First-principles data

crystal	space group	functional	E_f [eV atom⁻¹]
ReW₂N₃	P4/mmm	DFT (r2SCAN)	-0.4
Ta₄LuB₄	Immm	DFT-PBE	-0.6